Simulation summary

When tetragonal Mg4Ga2N [No. 141] is calculated with r2SCAN meta-GGA, the density of states within about 0.4 eV of the Fermi energy is 0.140 states/eV per atom.